DFT results

With r²SCAN+rVV10, we obtain for non-crystalline Al0.73Hf0.27O0.702N0.622 (remark: a learned potential made the glass) a vibrational specific heat (harmonic, T = 500 K) of 0.559 J/(g K) and a vibrational specific heat (harmonic, T = 600 K) of 0.586 J/(g K).